Simulation summary

amorphous indium gallium zinc oxide with an atomic ratio of In:Ga:Zn = 2:1:3, In atom (bonded to 6 O; 3.98 Å from the defect) at an O vacancy holding one H (charge +1; as H on metal; the missing O was bonded to 1 In, 1 Ga and 2 Zn; nearest metals Zn at 1.8 Å, Zn at 1.9 Å, In at 2.2 Å, Ga at 2.3 Å and Zn at 3.4 Å) by LAK on r²SCAN geometries (remark: such values missed their lab check, which had only other elements; a learned potential made the glass) → indium-115 quadrupolar coupling C_Q 215 MHz
amorphous indium gallium zinc oxide with an atomic ratio of In:Ga:Zn = 3:2:1, In atom (bonded to 5 O at 2.07 to 2.15 Å), quenched, defect-free, sample ID 3 by LAK on r²SCAN geometries (remark: such values missed their lab check, which had only other elements; a learned potential made the glass) → indium-115 quadrupolar coupling C_Q 192 MHz
amorphous indium gallium zinc oxide with an atomic ratio of In:Ga:Zn = 5:1:3, In atom (with a share of the trapped electrons; neighbours O at 2.16, 2.23, 2.24, 2.25 and 2.52 Å; nearest metal Zn at 2.75 Å; 2.0 Å from the defect) at an O vacancy (charge 0; the missing O was bonded to 3 In and 1 Zn; nearest metals Zn at 1.7 Å, In at 2.0 Å, In at 2.2 Å, In at 2.8 Å and Zn at 3.0 Å) by DFT-r2SCAN (remark: such values missed their lab check, which had only other elements; a learned potential made the glass; it may ionize in a larger cell; the sign means little, as η is near 1) → indium-115 quadrupolar coupling C_Q 169 MHz, η (EFG) 0.91
amorphous indium gallium zinc oxide with an atomic ratio of In:Ga:Zn = 4:1:1, In atom (neighbours O at 2.08, 2.12, 2.18, 2.23 and 2.62 Å; H at 1.84 Å; nearest metal In at 2.96 Å; 1.84 Å from the defect) at an O vacancy holding one H (charge +1; as H on metal; the missing O was bonded to 3 In; nearest metals In at 2.1 Å, In at 2.2 Å, In at 2.9 Å, In at 3.7 Å and In at 3.7 Å) by HSE06 on r²SCAN geometries (remark: such values missed their lab check, which had only other elements; a learned potential made the glass) → indium-115 quadrupolar coupling C_Q -238 MHz, η (EFG) 0.19
amorphous In-Zn-O with In:Zn = 5:1, In atom (bonded to 4 O; 3.92 Å from the defect) at an O vacancy holding one H (charge +1; as H on metal; the missing O was bonded to 4 In; nearest metals In at 2.0 Å, In at 2.3 Å, In at 2.5 Å, In at 2.9 Å and Zn at 3.4 Å) by LAK on r²SCAN geometries (remark: such values missed their lab check, which had only other elements; a learned potential made the glass) → indium-115 quadrupolar coupling C_Q 355 MHz
amorphous In-Ga-Zn oxide (In:Ga:Zn = 2:3:1), In atom (bonded to 5 O; 3.99 Å from the defect) at an O vacancy (charge 0; the missing O was bonded to 2 Ga and 1 Zn; nearest metals Ga at 1.5 Å, Zn at 1.8 Å, In at 2.5 Å, Ga at 3.0 Å and Zn at 3.2 Å) by LAK on r²SCAN geometries (remark: such values missed their lab check, which had only other elements; a learned potential made the glass) → indium-115 quadrupolar coupling C_Q -352 MHz
amorphous In2O3, In atom (bonded to 6 O at 2.11 to 2.32 Å), defect-free, quenched sample 7 by r²SCAN with semicore states (remark: such values missed their lab check, which had only other elements; a learned potential made the glass; the sign means little, as η is near 1) → indium-115 quadrupolar coupling C_Q -214 MHz
amorphous In-Ga oxide (In:Ga = 3:1), In atom (bonded to 5 O; to 6 O without the defect; 2.55 Å from the defect) at an O vacancy holding one H (charge +1; as H on metal; the missing O was bonded to 2 In and 2 Ga; nearest metals Ga at 1.9 Å, In at 2.3 Å, Ga at 2.4 Å, In at 2.5 Å and Ga at 3.4 Å) by DFT-r2SCAN (remark: such values missed their lab check, which had only other elements; a learned potential made the glass; the structure isn't a minimum in HSE06; includes a lasting rearrangement of the glass) → indium-115 quadrupolar coupling C_Q -241 MHz, η (EFG) 0.77